DFT results

* CsLaS2O8 [P-3m1]: PBEsol energy of formation -2.2 eV/atom
* hexagonal Ta4Mo3 [P6/mmm, no. 191]: PET-OMat-S (machine-learned potential) energy of formation 0.0 eV/atom
* monoclinic Mg2Hg4S3Se3 [P2/m, no. 10]: SevenNet-0 (machine-learned potential) energy of formation -0.4 eV/atom
* tetragonal Ca2La4Pd3Pt3 [I4/mmm, no. 139]: LDA (remark: doubtful: it includes the strain energy of another functional's geometry) energy of formation -0.8 eV/atom
* rhombohedral Rb2Na2HgAs2 [R-3m, no. 166]: mBEEF energy of formation -0.5 eV/atom
* CaScCu2Pb2 [P-3m1]: r²SCAN energy of formation -0.4 eV/atom
* trigonal ZrPd2P2 [P-3m1, no. 164]: LAK energy of formation -0.8 eV/atom
* rhombohedral Ag2PbSnCl6 [R3, no. 146]: HSE06 energy of formation -0.9 eV/atom
* CaPdGa2Sn [I4mm]: r²SCAN energy of formation -0.6 eV/atom
* tetragonal zircon BiVO4 [I41/amd]: r²SCAN energy of formation -2.1 eV/atom
* hexagonal Ti3Pd3GeSi2 [P-62m, no. 189]: PET-OMat-S (machine-learned potential) energy of formation -0.8 eV/atom
* tetragonal calcium magnesium dioxide (CaMgO2) [P4/nmm, no. 129]: HSE06 energy of formation -2.7 eV/atom
* monoclinic Cd4Hg2S3Te3 [Cm, no. 8]: PET-OMAD-S (machine-learned potential) energy of formation -0.3 eV/atom
* tetragonal ordered TiPtAgIn0.5Al0.5 [P-4m2, no. 115]: HSE06 energy of formation -0.6 eV/atom
* tetragonal TiAlC2 [P4/mmm, no. 123]: HSE06 (remark: doubtful: it includes the strain energy of another functional's geometry) energy of formation -0.1 eV/atom
* trigonal Pb2HgSe2Te [P-3m1, no. 164]: r²SCAN energy of formation -0.4 eV/atom